Calculated properties

crystal  space group  theory  result
1T-IrTe2  -  r2SCAN+rVV10  maximum plasma frequency over all directions 5.47 eV; largest minus smallest principal plasma frequency 1.50 eV
1T-NiTe2  P-3m1  r2SCAN+rVV10  maximum plasma frequency over all directions 4.99 eV; mean in-plane plasma energy ħω_p 4.99 eV
Zr6P2O  C2/m  r2SCAN+rVV10  maximum plasma frequency over all directions 3.22 eV; largest minus smallest principal plasma frequency 1.25 eV
Nd3ZrSb5  P63/mcm  r2SCAN+rVV10  maximum plasma frequency over all directions 4.92 eV; largest minus smallest principal plasma frequency 2.88 eV
Th2Pd2Se  I4/mmm  r2SCAN+rVV10  maximum plasma frequency over all directions 4.49 eV; largest minus smallest principal plasma frequency 3.59 eV
AuSe2  P-3m1  r2SCAN+rVV10  maximum plasma frequency over all directions 8.16 eV; mean in-plane plasma energy ħω_p 7.63 eV
Ti2Ga4Te  P4/nmm  r2SCAN+rVV10  maximum plasma frequency over all directions 4.16 eV; largest minus smallest principal plasma frequency 1.99 eV
Y2CoRuI  P63mc  r2SCAN+rVV10  maximum plasma frequency over all directions 2.13 eV; intermediate plasma frequency ωp normalized to the smallest ωp 1.7
La2Ge2Br  R-3m  r2SCAN+rVV10  maximum plasma frequency over all directions 4.24 eV; intermediate plasma frequency ωp normalized to the smallest ωp 3.8
Cu3Ga4Al  P4/mmm  r2SCAN+rVV10  maximum plasma frequency over all directions 7.61 eV; largest minus smallest principal plasma frequency 1.55 eV
Ta2Ni3  P4/nmm  r2SCAN+rVV10  maximum plasma frequency over all directions 4.42 eV; largest minus smallest principal plasma frequency 2.11 eV
LiSc3Zn8  Pmmm  r2SCAN+rVV10  maximum plasma frequency over all directions 5.49 eV; largest minus smallest principal plasma frequency 2.99 eV
Zr3Te4  P63/m  r2SCAN+rVV10  maximum plasma frequency over all directions 1.84 eV; maximum-to-minimum plasma frequency ratio 1.35
NaAl5Ge  Cmcm  r2SCAN+rVV10  maximum plasma frequency over all directions 8.69 eV; largest minus smallest principal plasma frequency 7.93 eV
NiS  P4/nmm  r2SCAN+rVV10  maximum plasma frequency over all directions 5.84 eV; largest minus smallest principal plasma frequency 3.88 eV
K4PdAuH8  C2/m  r2SCAN+rVV10  maximum plasma frequency over all directions 2.17 eV; largest minus smallest principal plasma frequency 1.09 eV
Lu4PbC2Sb  P-6m2  r2SCAN+rVV10  maximum plasma frequency over all directions 5.56 eV; largest minus smallest principal plasma frequency 5.05 eV
AcCuBi2  P4/nmm  r2SCAN+rVV10  maximum plasma frequency over all directions 6.01 eV; intermediate plasma frequency ωp normalized to the smallest ωp 3.1
In10Pb3Te3  I4/mmm  r2SCAN+rVV10  maximum plasma frequency over all directions 5.70 eV; largest minus smallest principal plasma frequency 2.68 eV
CaPtGe2  Cmcm  r2SCAN+rVV10  maximum plasma frequency over all directions 4.65 eV; largest minus smallest principal plasma frequency 1.72 eV
LuZrSb  I4/mmm  r2SCAN+rVV10  maximum plasma frequency over all directions 3.70 eV; intermediate plasma frequency ωp normalized to the smallest ωp 1.3
La3Ir2C2Br2  Immm  r2SCAN+rVV10  maximum plasma frequency over all directions 6.44 eV; largest minus smallest principal plasma frequency 5.86 eV
YZn5  P6/mmm  r2SCAN+rVV10  maximum plasma frequency over all directions 5.72 eV; largest minus smallest principal plasma frequency 0.70 eV
Y2GeN2  P4/nmm  r2SCAN+rVV10  maximum plasma frequency over all directions 6.85 eV
Y3IrI3  P21/m  r2SCAN+rVV10  maximum plasma frequency over all directions 2.18 eV; largest minus smallest principal plasma frequency 1.83 eV